Simulation summary

| Formula | System | Method | Remark | Electrostatic potential step (vacuum above minus below) [V] |
|---|---|---|---|---|
| single H-WTe2 sheet on a polar single sheet of Ga2S3 in the α-In2Se3 structure type | 1×1 on 1×1 cells, the polar layer strained to fit, the polar layer's dipole away from H-WTe2, which lies on its sixfold side | HSE06-D3(BJ) on r2SCAN+rVV10 geometries | not checked against measurements | -1.607 |